Cu(111) (clean surface), surface Cu atom (bonded to 9 Cu, and to O of the adsorbate; 0.1 Å above the adsorbate-free surface's top heavy atom) beside intact adsorbed H2O, coverage 1.14 per nm² / RPBE ΔSCF on r²SCAN+rVV10 geometries / copper 2p3/2 electron binding energy below the Fermi level after calibration against a single experimental peak: 932.43 eV / ΔBE(Cu 2p3/2) vs. the substrate peak: -0.38 eV